compound & space group & theory & n-type doping limit below G0W0's conduction-band bottom [eV] \\
\hline
Pb2ZrTiO6 & I4mm, #107 & r2SCAN for the defects, against the other code's G0W0 band edges & 0.70 \\
SnNb2O6 & C2/c, #15 & r2SCAN for the defects, against the other code's G0W0 band edges & 0.30 \\
BaCdAl4O8 & Imm2, #44 & r2SCAN for the defects, against the other code's G0W0 band edges & 0.74 \\